With optB88-vdW//rev-vdW-DF2, we obtain for the reaction Rh(acac)(cod)(g) + 19 H2O(g) → Rh(s) + 8 CO2(g) + 5 CO(g) + 57/2 H2(g) (acac: acetylacetonate, cod: 1,5-cyclooctadiene) (remark: this method missed its lab check, putting depositions too far uphill) a reaction energy (electronic) of 14.80 eV, a Gibbs free energy of reaction at 200 °C and 1 bar partial pressure of each gas of -3.02 eV, a Gibbs free energy of reaction at 300 °C and 1 bar partial pressure of each gas of -5.60 eV and a Gibbs free energy of reaction at 400 °C and 1 bar partial pressure of each gas of -8.24 eV.